Calculated properties

When C substituting for N (next to 4 Nb and 2 Ta) in TaNbN2 (space group Pmm2) (25% C) is calculated with r2SCAN, the electronic DOS in a window of about ±0.4 eV centered on the Fermi energy is 0.325 states/eV per atom.